DFT results

second transition state in the aqueous cleavage of the Ge-Ge bond of Ge(GeH3)(OH)2-GeH3 (a cluster model of germanium) by two HF, 3 further explicit waters, etchant at 1 mol/L, its parts already together, associative path; at this point: Ge-Ge breaks and 3 H transfers | ωB97M-V/SMD//B3LYP-D4 | Wiberg bond index of the Ge–Ge bond to the leaving group 0.25 | IAO charge on the central Ge atom 1.28 e | leaving Ge atom charge (IAO) -0.28 e